Q: What does LAK on r2SCAN geometries give for c-SrTiO₃:Hf (Pm-3m) with Hf_Ti on 12.5% of Ti sites, 2.1×10²¹ cm⁻³ (non-SOC calculation, ordered array of neutral impurities, host at its undoped r2SCAN lattice constants) (remark: not checked against measurements; forms that distort the whole host were lower)?
A: The conduction-band velocity normalised to the undoped value, after correction for supercell folding, at the energy to which one electron per dopant would fill the band is 0.97, the unfolded CB spectral weight at EF assuming 1 e⁻ per dopant is 95 %, the proportion of conduction-band wavefunction weight on Hf sites at EF assuming one electron per dopant is 3.3 % and the site-projected conduction-band weight (replaced atom, before doping, at the level reached with one electron per dopant) is 12 %.

Q: What does LAK on r2SCAN geometries give for 1.3×10²¹ cm⁻³ S-doped SiC (polytype 4H, P63mc, Si-site dopant fraction 2.78%) (neutral dopants in a periodic supercell, hexagonal site with 4 C neighbours, lattice fixed at the undoped host's r2SCAN values, site symmetry m, without spin-orbit coupling) (remark: not checked against measurements; another form is close in energy, and other methods may prefer it)?
A: The conduction-band velocity normalised to the undoped value, after correction for supercell folding, at the energy to which one electron per dopant would fill the band is 0.98, the unfolded CB spectral weight at EF assuming 1 e⁻ per dopant is 75 %, the proportion of conduction-band wavefunction weight on S sites at EF assuming one electron per dopant is 3.7 % and the site-projected conduction-band weight (replaced atom, before doping, at the level reached with one electron per dopant) is 1.9 %.

Q: What does HSE06 on r2SCAN geometries give for the F-43m phase of ZnTe with P-for-Te substitution at 6.25% of the Te positions (doping level 1.1×10²¹ cm⁻³) (periodically arranged neutral impurities, cell dimensions from r2SCAN+rVV10 for the undoped crystal, no spin-orbit interaction) (remark: not checked against measurements)?
A: The Fermi velocity relative to that of the undoped band, corrected for supercell zone folding is 0.98, the fraction of spectral weight remaining in the unfolded band at the Fermi surface (FS) is 95 %, the P contribution to the band at the Fermi level is 5.9 % and the pre-doping band weight on the replaced atom at EF is 5.3 %.

Q: What does TASK on r2SCAN geometries give for InAs (space group F-43m) doped with 2.8×10²⁰ cm⁻³ Al occupying 1.56% of the In sublattice (periodically arranged neutral impurities, cell dimensions from r2SCAN+rVV10 for the undoped crystal, no spin-orbit interaction) (remark: not checked against measurements)?
A: The conduction-band velocity normalised to the undoped value, after correction for supercell folding, at the energy to which one electron per dopant would fill the band is 0.99, the unfolded CB spectral weight at EF assuming 1 e⁻ per dopant is 99 %, the proportion of conduction-band wavefunction weight on Al sites at EF assuming one electron per dopant is 0.5 % and the site-projected conduction-band weight (replaced atom, before doping, at the level reached with one electron per dopant) is 0.9 %.

Q: What does r2SCAN meta-GGA give for α-Ga₂O₃ (R-3c) with 1.56 at.% of the Ga sublattice occupied by Hf (6.5×10^20 cm^-3) (non-SOC calculation, ordered array of neutral impurities, host at its undoped r2SCAN lattice constants) (remark: not checked against measurements)?
A: The Fermi velocity relative to that of the undoped band, corrected for supercell zone folding is 0.99, the fraction of spectral weight remaining in the unfolded band at the Fermi surface (FS) is 99 %, the Hf contribution to the band at the Fermi level is 0.3 % and the pre-doping band weight on the replaced atom at EF is 0.8 %.

Q: What does LAK on r2SCAN geometries give for Zr_Ge-doped rutile-type GeO₂ (P42/mnm) at 4.17% Ge-site occupancy (1.5×10^21 cm^-3) (non-SOC calculation, ordered array of neutral impurities, host at its undoped r2SCAN lattice constants) (remark: not checked against measurements)?
A: The conduction-band velocity normalised to the undoped value, after correction for supercell folding, at the energy to which one electron per dopant would fill the band is 0.88, the unfolded CB spectral weight at EF assuming 1 e⁻ per dopant is 85 %, the proportion of conduction-band wavefunction weight on Zr sites at EF assuming one electron per dopant is 4.9 % and the site-projected conduction-band weight (replaced atom, before doping, at the level reached with one electron per dopant) is 2.4 %.